Simulation summary

Within r²SCAN, Zr4AuS8 (#216) is found to have a volume-normalised absorption cross-section of a small spherical particle in water over 400–700 nm of 12 μm²/μm³ and a volume-normalised absorption cross-section of a small spherical particle in water over 700–1350 nm of 2.1 μm²/μm³.
Within r²SCAN, europium(II) hydride (#194) is found to have a volume-normalised absorption cross-section of a small spherical particle in water over 400–700 nm of 13 μm²/μm³ and a volume-normalised absorption cross-section of a small spherical particle in water over 700–1350 nm of 8.5 μm²/μm³.